{"formula": "CoTiV4O12 (cobalt titanium vanadium oxide)", "sg": "C2, #5", "xc": "r2SCAN+U and HSE06", "highest polar longitudinal frequency [cm-1]": 993}
{"formula": "Al4SnO7", "sg": "Pmn21", "xc": "r2SCAN", "highest polar longitudinal frequency [cm-1]": 1013}
{"formula": "Ag5(BF4)F4", "sg": "I-4, #82", "xc": "r2SCAN", "highest polar longitudinal frequency [cm-1]": 1073}
{"formula": "Bi4O3(BO3)2", "sg": "P21/c", "xc": "r2SCAN", "highest polar longitudinal frequency [cm-1]": 1330}
{"formula": "BiNbO4 (bismuth niobium oxide)", "sg": "I4_1/a, #88", "xc": "r2SCAN", "highest polar longitudinal frequency [cm-1]": 801}
{"formula": "V3Si2O8", "sg": "Pc", "xc": "r2SCAN+U and HSE06", "highest polar longitudinal frequency [cm-1]": 1060}
{"formula": "RbGaH2AsO4F3", "sg": "C2/c", "xc": "r2SCAN", "highest polar longitudinal frequency [cm-1]": 3281}
{"formula": "InAlS3 (indium aluminum sulfide)", "sg": "Cmc2_1, #36", "xc": "r2SCAN and r2SCAN+rVV10", "highest polar longitudinal frequency [cm-1]": 524}